DFT results

We ran DFT (r2SCAN) on LiGaF4 [Cmmm] and found that its shortest Ga–F distance is 1.83 Å and its shortest Li–F distance is 1.98 Å.